Simulation summary

With ωB97X-D3(BJ), we obtain for gaseous CHCl2I⁻ (doublet, in loosely held pieces, anion of: dichloroiodomethane) a per-atom Cl Hirshfeld spin population of 0.15 and a Hirshfeld spin population ρ_spin(I) of 0.00.
With ωB97X-D3(BJ), we obtain for gaseous GeHI3 (name: triiodogermane) a Hirshfeld partial charge on germanium of 0.24 e, a Hirshfeld partial charge on hydrogen of -0.03 e and a partial charge per I atom (Hirshfeld) of -0.07 e.
With r2SCAN+rVV10, we obtain for a 2-atom Al cluster on the bare, p(2×2)-reconstructed Ge(100) surface with buckled dimers (minimum-energy surface-parallel geometry) (remark: may include a change of the surface itself) a minimum Al–Al distance within the cluster of 2.67 Å, a shortest distance to a surface Ge atom of 2.50 Å, a cluster net charge from Bader analysis of 2.15 e, a net spin magnetisation of the cluster by Hirshfeld partitioning of 0.0 Bohr magnetons and a cluster/support interaction energy with the isolated cluster kept at its adsorbed geometry (positive for attraction) of 5.64 eV.
Calculations on a Cl atom (bonded to Si, and to Hf of the surface; one of 3 alike) of intact adsorbed Si2Cl6 on OH-terminated m-HfO2(-111) (terminal OH: 2.3 nm⁻², bridging OH: 2.3 nm⁻²) (coverage 0.76 × 10¹⁴ cm⁻²) with r2SCAN+rVV10 (remark: partly dissociated, with a bond stretched by over 18%; at best metastable, as a reacted form is lower) yield a chlorine–silicon bond length of 2.33 Å, an adsorbate–surface Cl–Hf bond length of 2.71 Å and a height h above the top non-H atom of the adsorbate-free slab of 1.1 Å.
With r2SCAN + a Boltzmann size-effect model, we obtain for Ti2AlC MAX phase (P6_3/mmc, #194) ((11-20) single crystal, in-plane transport perpendicular to [1-100], fully diffuse surface scattering (p = 0)) (remark: not checked against measurements; its bulk resistivity comes from a calculation that missed its lab check) a resistivity of a 5 nm wide square wire at 295 K of 84.0 μΩ-cm, a resistivity of a 10 nm wide square wire at 295 K of 61.7 μΩ-cm and a resistivity of a 20 nm wide square wire at 295 K of 48.1 μΩ-cm.
With DD-PBE0 on HSE06 geometries, we obtain for a H–vacancy defect pair (H_i–v_Ga) in monoclinic gallia (charge -1, spin 1/2, on the Ga site with 4 O at a mean 1.84 Å, about Cs symmetry, nucleus: O with 2 Ga at 1.98 Å, with the most spin) an isotropic ¹⁷O HFCC of -48.5 MHz, a ¹⁷O anisotropic HFCC A_aniso (A∥ = A_iso + 2A_aniso) of -136 MHz, a CQ(¹⁷O) of -14.8 MHz and an integrated spin magnetization in the atom's Voronoi volume of 0.936 electrons.
With DFT-r2SCAN, we obtain for glide on (111) with slip vector 1/2[1-10] in GaAs (gallium(III) arsenide) (F-43m, #216) (shuffle-type slip plane) a slip vector magnitude of 4.008 Å.
With DFT-r2SCAN, we obtain for an O vacancy holding one H (charge 0; as H on metal; the missing O was bonded to 1 In and 2 Ga; nearest metals Ga at 1.9 Å, In at 2.6 Å, Ga at 2.7 Å, In at 3.0 Å and In at 3.6 Å) in amorphous In-Ga-Zn-O (In:Ga:Zn = 1:2:1) (remark: not checked against measurements; a learned potential made the glass; this form is never the stable one in HSE06) an overall ESR hyperfine broadening from In, Ga and H nuclei (standard deviation σ) of 760.4 mT, a root-mean-square width of the entire electron spin resonance spectrum arising from indium, gallium and hydrogen hyperfine interactions (neglecting the nucleus that broadens it most) of 12.0 mT and a spin-density participation ratio normalised to a cell of about 170 atoms of 0.025.
With ωB97M-V/SMD//B3LYP-D4, we obtain for the aqueous cleavage of the Ti-N bond of Ti(OH)3-NHTi(OH)3 (a cluster model of the oxidised surface of a nitride of Ti) by H2O2 (keeping its O-O bond) (3 further explicit waters, etchant at 1 mol/L, a path on which the metal first binds the new group) (remark: this method missed its lab check; includes the metal's uptake of water; the metal may hold too few waters; forms with a further bridge, which can be much lower, were left out) an electronic energy change on forming the reactant complex from the isolated reactants of -81.0 kJ/mol, a TS1 electronic energy relative to the free reactants (Ti-O bond forms) of -69.9 kJ/mol, an electronic energy of intermediate I1 (bond retained, non-aqua ligand newly attached to the metal) measured from the separated-reactant limit of -97.0 kJ/mol, an electronic energy of the second transition state (hydrogen transfer) with respect to the isolated reactants of -57.3 kJ/mol, an electronic energy change from separated reactants to the second intermediate, in which the metal has gained a ligand other than water and the bond is still intact of -80.9 kJ/mol and an electronic energy of the third transition state relative to the separated reactants (Ti-O forms and H transfer) of -81.5 kJ/mol.
Calculations on the elementary step Si2Cl6* + * → SiCl2SiCl3* + Cl* on TaSi2(10-12) with Si termination with rev-vdW-DF2 yield a dTS(Si-Cl), breaking bond of 2.20 Å, an imaginary frequency of the transition state (magnitude, rigid slab) of 39 1/cm, a Q_ads^TS (Bader, net) of -0.34 e and a ZPVE correction to the forward barrier height of -0.02 eV.
Calculations on Ta at the Σ3 symmetric tilt boundary with (112) boundary plane and [1-10] tilt axis in fcc Rh (substitutional at a Rh site 3.6 Å from the GB plane, one solute per 0.71 nm²) with DFT-r2SCAN (remark: this method missed its lab check) yield an impurity segregation energy with respect to the substitutional position in bulk Rh (negative = attractive) of 0.10 eV.
With r2SCAN on r2SCAN+rVV10 geometries, we obtain for the adsorbed product of the step O-H* + O-Hf(OH)3* → (O)2Hf(OH)2* + H2O (earlier: HfCl4 binds at O-H and loses Cl as HCl, then H2O replaces the grafted group's Cl with OH, releasing HCl (three times)) on hydroxyl-covered (0001) face of alpha-Al2O3 bearing 15.3 bridged OH groups per square nanometre (coverage 0.73 × 10¹⁴ cm⁻²) (remark: the product may have lower forms) a ΔE_vac (adsorbate-covered minus adsorbate-free surface) of 0.59 eV.
Calculations on an O atom (neighbours Zn at 1.97 Å (which has 4 O), In at 2.02 Å (4 O), In at 2.23 Å (6 O), In at 2.48 Å (6 O); 2.42 Å from the defect) at an O vacancy (charge +1; the missing O was bonded to 2 In and 2 Zn; nearest metals Zn at 1.8 Å, Zn at 1.9 Å, In at 2.0 Å, In at 2.4 Å and Ga at 3.7 Å) in amorphous In-Ga-Zn-O (In:Ga:Zn = 2:1:1) with DFT-r2SCAN (remark: not checked against measurements; a learned potential made the glass; it may ionize in a larger cell; this form is never the stable one in HSE06) yield an isotropic ¹⁷O hyperfine constant a_iso of -48.3 MHz, a ¹⁷O HFC tensor principal value of least magnitude of -39.5 MHz, an intermediate-magnitude principal value of the ¹⁷O hyperfine tensor of -40.2 MHz and a ¹⁷O hyperfine coupling Azz (largest-magnitude principal value) of -65.3 MHz.
Calculations on the gas-phase reaction Hf(NMe2)4 → HfH(NMe2)3 + MeN=CH2 with ωB97M-V//PBE0-D3(BJ) (remark: not checked against measurements; the saddle lies below the separated products) yield a Δ‡H at 298 K (one step) of 171.1 kJ/mol, a one-step Gibbs energy of the transition state relative to the reactants at 298 K and 1 bar of 177 kJ/mol, a one-step Gibbs energy of the transition state relative to the reactants at 500 K and 1 bar of 179 kJ/mol and a one-step Gibbs energy of the transition state relative to the reactants at 700 K and 1 bar of 180 kJ/mol.
Calculations on the gas-phase dissociative ionization e⁻ + HfCl(NMe2) → Hf(NMe2)⁺ + Cl + 2 e⁻ with r2SCAN-D4//ωB97X-D3(BJ) (remark: not checked against measurements; the spin-orbit correction may lower a closed shell slightly too much) yield a thermodynamic energy threshold E_thr at 0 K of 11.22 eV.
Calculations on the reaction N-H* + SiH4 → N-SiH3* + H2 on amorphous Si3N4 surface with 4.3 NH2 nm⁻² and 4.3 NH nm⁻² (1.16 nm² supercell) with r2SCAN+rVV10 (remark: this method missed its lab check on barriers; its edge-sharing tetrahedra may be unusually reactive; one patch of a glass that a learned potential made; the saddle may be that of another motion; the slab has a lower form) yield a surface reaction barrier starting from the adsorbed state of 1.46 eV and a TS energy relative to separated reactants of 1.09 eV.
Calculations on the protonolysis reaction CoCl2(g) + N2H4(g) → Co(NH2NH)Cl(g) + HCl(g) with collision-limit rate theory on PW6B95-D3(BJ)//ωB97X-D3(BJ) (remark: the same calculation in ωB97M-V missed its lab check on rates; no saddle was found, and the real rate may be far lower; the pair may be trapped as a complex) yield an upper bound on log10 k_HPL at 100 °C (k in cm³/molecule/s) of -18.3, an upper bound on log10 k_HPL at 200 °C (k in cm³/molecule/s) of -16.2, an upper bound on log10 k_HPL at 300 °C (k in cm³/molecule/s) of -14.8 and an upper bound on log10 k_HPL at 400 °C (k in cm³/molecule/s) of -13.9.
With RPBE on r2SCAN geometries, we obtain for Ta-site Mo (Mo_Ta) in Ta2N (tantalum heminitride) (P-31m, #162) (chemical potentials bounded by the elemental phases or spontaneous vacancy formation, competing compounds not considered) (remark: not checked against measurements) a solution energy of Mo under Ta-rich conditions, relative to bulk Mo of 0.95 eV and a solution energy of Mo under N-rich conditions, relative to bulk Mo of -0.22 eV.
Calculations on the gas-phase reaction [LiMe]2 → 2 LiMe with ωB97M-V//PBE0-D3(BJ) yield a dissociation enthalpy at 298 K of 180.0 kJ/mol, a Gibbs energy change on reaction at 298 K and 1 bar of 142 kJ/mol, a Gibbs energy change on reaction at 500 K and 1 bar of 114 kJ/mol and a Gibbs energy change on reaction at 700 K and 1 bar of 87 kJ/mol.
With DFT-r2SCAN, we obtain for a free-standing (110) nanofilm (thickness 0.68 nm) of MoSi2 (moly disilicide) (I4/mmm, #139) (3 atomic planes, ordered array of 5.6 O adatoms per nm² on the upper surface, at 300 K, current flow in the [1-10] direction) (remark: not checked against measurements) a ballistic conductance per unit width of 3.61 G₀/nm, a ballistic conductance normalised to cross-sectional area of 0.412 ×10¹⁵ S/m², a ballistic conductance per area normalized to the bulk value of 3.66, a relative conductivity σ/σ_bulk (constant-τ approximation, same τ for both) of 2.30 and a fraction of the adsorbate-free film's ballistic conductance along the same lattice direction of 0.631.
Calculations on an O atom (bonded to 3 Hf at 2.03 to 2.06 Å; 4.8 Å into the amorphous HfO2 from the SiO2/HfO2 interface nearest the channel's lower face) in a stack of Si(001)/nitrided SiO2/HfO2 stack with PBEsol ΔSCF on HSE06 geometries (remark: atoms' shifts narrowly missed their lab check; one small model of the interface; a final state kept from drawing electrons into an empty level; includes this model's interface dipole) yield an O 1s CLS (ref. mean BE inside a-SiO2 on the upper channel surface) of -1.51 eV, an oxygen 1s chemical shift excluding final-state screening, referred to the average photoemission line inside the amorphous SiO2 on the upper surface of the channel of -0.39 eV and a screening contribution to the O 1s binding-energy shift, referenced to the average inside the amorphous SiO2 on top of the channel of -1.12 eV.
With r2SCAN+rVV10, we obtain for the etch step (*Si)(*SiF)2SiF + HF(g) → (*Si)(*SiF)SiF2 + *SiHF (HF breaking the Si-Si chain bond) on fluorine-terminated silicon (110) with one Si-F bond per top-layer atom (1.25 nm² surface cell) a dipole change Δμ per cell along the outward surface normal (TS minus starting surface) of -0.03 e Å, a transition-state Hirshfeld charge of the reacting fluorine atom of -0.12 e, a transition-state Hirshfeld charge of the reacting hydrogen atom of 0.05 e and a Δμ⊥ per cell (initial surface → adsorbed products, outward positive) of -0.03 e Å.
With scalar-relativistic ωB97M-V, we obtain for an isolated pair of neutral B and Sn atoms (lowest electronic state found, relative to the separate atoms) (remark: not checked against measurements) an interaction energy at a separation of 0.9 Å of 72.30 eV, an interaction energy at a separation of 1 Å of 46.91 eV, an interaction energy at a separation of 1.1 Å of 30.81 eV, an interaction energy at a separation of 1.2 Å of 20.11 eV, an interaction energy at a separation of 1.3 Å of 12.77 eV and an interaction energy at a separation of 1.4 Å of 7.679 eV.
Calculations on an O atom (bonded to 2 Si at 1.59 to 1.62 Å with an angle of 133°; 4.9 Å from the defect's centre; 4.7 Å into the amorphous SiO2 from the interface) at an O vacancy (charge 0; 4.4 Å into the amorphous SiO2 from the interface) in a stack of a-SiO2/a-InGaZnO4 stack (model 2) with DFT-HSE06 (remark: one small model of the interface) yield a ground-state intrinsic atomic orbital charge q_IAO of O of -0.93 e.